Calculations on HfTe (space group P4/nmm) (under biaxial strain of +1.2% in the (001) plane) with r²SCAN+D3(BJ) yield a lattice parameter along the a axis of 3.747 Å, a c of 7.088 Å, a mass per unit volume of 10.21 g/cm³, a mean nearest-neighbour (NN) spacing of 2.942 Å, a distance from hafnium to the closest atom in its first coordination shell of 2.942 Å and a maximum first-shell bond length around hafnium of 3.167 Å.

With r²SCANh, we obtain for NaBiS₂ (space group Pm) (remark: doubtful: it includes the strain energy of another functional's geometry) an energy relative to the R3m ordering with 40% unlike pairs of 47.90 meV/atom.